Computed values

Within ωB97M(2)//PBE0-D3(BJ), the gas-phase reaction ZrCl(NMe2)3 → Zr(NMe2)3 + Cl (remark: not checked against measurements) is found to have a bond strength as the dissociation enthalpy at T = 298 K of 528.4 kJ/mol.
the gas-phase reaction BCl2(OEt) → BCl2 + OEt was studied in PBE0-D3(BJ) (remark: not checked against measurements), where its bond strength as the dissociation enthalpy at T = 298 K equals 542.6 kJ/mol and its reaction entropy at 298 K and 1 bar equals 188 J/(mol K).
the gas-phase reaction BMe2(SiMe3) → BMe2 + SiMe3 was studied in ωB97M-V//PBE0-D3(BJ) (remark: not checked against measurements), where its bond strength as the dissociation enthalpy at T = 298 K equals 361.3 kJ/mol, its reaction Gibbs free energy at 298 K and 1 bar equals 311 kJ/mol, its reaction Gibbs free energy at 500 K and 1 bar equals 275 kJ/mol and its reaction Gibbs free energy at 700 K and 1 bar equals 240 kJ/mol.
Within PBE0-D3(BJ), the gas-phase reaction Hf(NMe2)3(StBu) → Hf(NMe2)3 + StBu (remark: not checked against measurements) is found to have a bond strength as the dissociation enthalpy at T = 298 K of 390.3 kJ/mol and a reaction entropy at 298 K and 1 bar of 188 J/(mol K).